Simulation summary

Formula	Case	Method	Remark	Core-level Ti 2p3/2 binding-energy shift (relative to the substrate's own line) [eV]
hydroxylated (001) face of anatase-phase TiO$_{2}$ bearing 4.7 terminal OH groups per square nanometer	surface Ti atom (bonded to 5 O, and to O of the adsorbate; 1.6 Å below the adsorbate-free surface's top heavy atom) beside the adsorbed product of the step O-Ti(C5Me5)(OMe)2* + H2O → O-Ti(C5Me5)(OH)(OMe)* + MeOH (earlier: Ti(C5Me5)(OMe)3 binds at O-H and loses OMe as MeOH), coverage 0.78 × 10¹⁴ cm⁻²	HSE06 ΔSCF on r²SCAN+rVV10 geometries	its lab check passed, but had no case like this; the real surface's full reconstruction is left out; the product may have lower forms; less sure, as electrons probably drifted into a level that the hole pulls down; less sure for a transition metal in a compound	0.06